Calculated properties

rVV10 predicts that magnesium gallium germanide (MgGa$_{2}$Ge) [P4/mmm, No. 123] (remark: doubtful) has a mean Fermi velocity of 8.834 10⁵ m/s.
AM05 predicts that the Sc-Ru-Ni compound Sc$_{2}$RuNi [P4/mmm, No. 123] (pressurized to 10 GPa) (remark: doubtful) has a mean Fermi velocity of 3.958 10⁵ m/s.
PBEsol+SOC gives InBSb$_{2}$ [Pmm2, No. 25] (remark: doubtful) a mean Fermi velocity of 8.938 10⁵ m/s.
HISS predicts that the W-Ru-Ni compound WRuNi$_{2}$ [I4/mmm, No. 139] (remark: doubtful) has a mean Fermi velocity of 3.822 10⁵ m/s.
HSE06 gives palladium copper silicide (PdCuSi$_{2}$) [P4/mmm, No. 123] (remark: doubtful) a mean Fermi velocity of 9.236 10⁵ m/s.
MS-B86bl gives MoNi2Cu [P4/mmm] (remark: doubtful) a mean Fermi velocity of 3.561 10⁵ m/s.
TPSS gives NiAs-type scandium monotelluride [P6$_{3}$/mmc, No. 194] ((11$\bar{2}$0) plane strained biaxially by -1%) (remark: doubtful) a mean Fermi velocity of 2.921 10⁵ m/s.
v2-sregTM gives kotulskite (palladium monotelluride) [P6$_{3}$/mmc, No. 194] (ε_[0001] = -0.75%, uniaxial) (remark: doubtful) a mean Fermi velocity of 5.642 10⁵ m/s.
HSE03+SOC gives the Ag-Sn compound AgSn [P4/nmm, No. 129] (remark: doubtful) a mean Fermi velocity of 9.521 10⁵ m/s.
PBEsol predicts that the V-Rh compound VRh [Pm$\bar{3}$m, No. 221] (with the lattice vectors of VCo) has a mean Fermi velocity of 3.412 10⁵ m/s, a spin polarisation near the Fermi level of 22.20 % and a largest spin moment on one atom of 0.958 μB.
SG4 gives titanium [P6/mmm, No. 191] (ε_[1$\bar{1}$00] = +1.2%, uniaxial) a mean Fermi velocity of 2.214 10⁵ m/s, an energy relative to the unstrained cell of 0.957 meV/atom and a uniaxial stress, positive in tension of 1.973 GPa.
PBEsol gives the Mg-Sc-Pd-Sn compound MgScPdSn [F$\bar{4}$3m, No. 216] (remark: doubtful) a mean Fermi velocity of 5.907 10⁵ m/s.
HSE06 gives the Pt-Cd compound PtCd$_{3}$ [P4/mmm, No. 123] (remark: doubtful) a mean Fermi velocity of 11.21 10⁵ m/s.
OFR2 gives the Ta-W-Ti compound Ta$_{2}$WTi [Fm$\bar{3}$m, No. 225] (remark: doubtful) a mean Fermi velocity of 4.563 10⁵ m/s.
SCAN gives the Ca-Cu compound Ca$_{2}$Cu [I4/mmm, No. 139] a mean Fermi velocity of 4.416 10⁵ m/s.
WC gives gold germanide (Au$_{3}$Ge) [Pm$\bar{3}$m, No. 221] (remark: doubtful) a mean Fermi velocity of 8.880 10⁵ m/s.
HSE06 predicts that the Ir-Pt compound IrPt$_{3}$ [P4/mmm, No. 123] (remark: doubtful) has a mean Fermi velocity of 4.581 10⁵ m/s.
r2SCAN gives hcp barium (relaxed from Cmcm) (remark: doubtful) a mean Fermi velocity of 2.397 10⁵ m/s.
HSE06 gives the Ag-Mg-Sn compound AgMgSn [I4mm, No. 107] (with the lattice vectors of AgInSn) (remark: doubtful) a mean Fermi velocity of 10.12 10⁵ m/s.
PBEsol gives RuLiZn2 [P4/mmm] (remark: doubtful) a mean Fermi velocity of 5.037 10⁵ m/s.
TM gives the Hf-Ta-In-Al compound HfTaInAl [P4mm, No. 99] (remark: doubtful) a mean Fermi velocity of 4.147 10⁵ m/s.
r2SCAN gives CdNbPt2 [P4/mmm] (remark: doubtful) a mean Fermi velocity of 6.500 10⁵ m/s.
HSE06 predicts that the Mg-Cu-Sn compound Mg$_{2}$CuSn [P4/mmm, No. 123] (with the lattice vectors of Mg$_{2}$AuSn) (remark: doubtful) has a mean Fermi velocity of 10.41 10⁵ m/s.
LAK predicts that RuIrGa2 [Fm-3m] (remark: doubtful) has a mean Fermi velocity of 9.329 10⁵ m/s.